[PET-OMat-S+D3(BJ) (machine-learned potential)] Be2CdHgSe4 (I-4, No. 82): lowest zone-center optical phonon frequency (negative if imaginary) = 48.44 1/cm, average κL at 300 K = 3.070 W/m-K, in-plane (⊥ c) lattice thermal conductivity at 300 K = 3.319 W/m-K, lattice thermal conductivity κL along c at 300 K = 2.571 W/m-K, Tr(κL)/3 at 300 K with zero isotopic mass variance = 3.117 W/m-K